DFT results

Q: What does DD-PBE0 on HSE06 geometries give for a Tc atom occupying a Hf lattice site in monoclinic hafnia (charge +2, spin 1/2, about C1 symmetry, nucleus: Hf with 7 O at 2.04 to 2.25 Å, 3.42 Å from the atom with the most spin) (remark: hardly checked against measurements for such a metal; the isotropic part lacks core polarization)?
A: The isotropic component of the ¹⁷⁷Hf hyperfine tensor is 19.9 MHz and the axial part (A∥ − A_iso)/2 of the ¹⁷⁷Hf hyperfine tensor is 1.68 MHz.